Calculated properties

Within HSE06, CdZn4SeTe4 (No. 160) (-1.2% biaxial strain in the (10-10) plane) is found to have a theoretical band gap of 1.25 eV.